B-site Ti (Ti_B) in BN (F4̄3m, no. 216) (charge 0, spin 1/2, about D2d symmetry, nucleus: B with 4 N at 1.56 Å, 3.62 Å from the atom with the most spin, mean of 2 alike) was studied in PBEsol on HSE06 geometries, where its ¹¹B isotropic HFCC equals 0.00 MHz, its A_dip(¹¹B) (A∥ = A_iso + 2A_dip) equals 0.49 MHz, its nuclear quadrupole coupling constant of ¹¹B equals -0.05 MHz and its Voronoi spin population of the atom equals 0.000 electrons.